First-principles data

compound & space group & method & result \\
\hline
C5H7N3O3 & P21/c & r2SCAN+rVV10 & distance to the next valence band 0.00 eV \\
As2 Cu4 Eu1 & R-3m & DFT-r2SCAN & permittivity at 633 nm (ε1) 9.0; permittivity at 633 nm (ε2) 17 \\
Ag1 Rh3 Zr8 & P4/mmm & DFT-r2SCAN & volume 19.8 Å³/atom \\
Ti3Fe4Zn & P4/mmm & DFT-r2SCAN & permittivity at 633 nm (ε1) 3.1; permittivity at 633 nm (ε2) 17 \\
ZrTi3Sb4 & R3 & DFT-r2SCAN & states at the Fermi level 0.51 per eV per atom \\
Cs2 F12 Mo3 Na1 & R-3m & r2SCAN+U & energy above hull 20 meV/atom; density 4.07 g/cm³ \\
Au2 Pd3 Zn1 & Cmmm & DFT-r2SCAN & mean Bader basin volume (Pd) 15.6 Å³; mean Bader basin volume (Au) 17.6 Å³; mean Bader basin volume (Zn) 11.3 Å³ \\
Pt6InSn & P4/mmm & DFT-r2SCAN & absorption of a small sphere in water (400 to 700 nm) 11 μm²/μm³; absorption of a small sphere in water (700 to 1350 nm) 2.3 μm²/μm³ \\